transition-state theory on HSE06-D3(BJ)//r2SCAN+rVV10 run on amorphous SiO2 with 4.1 OH/nm², reaction O-H* + Hf(NEtMe)4 → O-Hf(NEtMe)3* + HNEtMe (with further changes of bonds; Hf(NEtMe)4 = tetrakis(ethylmethylamido)hafnium), 1.45 nm² cell, gas at 10 Pa (remark: r2SCAN+rVV10 missed its lab check on sticking probabilities; an upper limit; no saddle was found; one patch of a glass that a learned potential made; other bonds change too; the slab has a lower form) finished: log₁₀ of the net reaction rate per surface site (s⁻¹) at 150 °C, side reactions ignored = 4.1, log₁₀ of the net reaction rate per surface site (s⁻¹) at 250 °C, side reactions ignored = 4.1, log₁₀ of the net reaction rate per surface site (s⁻¹) at 350 °C, side reactions ignored = 4.0, log₁₀ of the net reaction rate per surface site (s⁻¹) at 450 °C, side reactions ignored = 4.0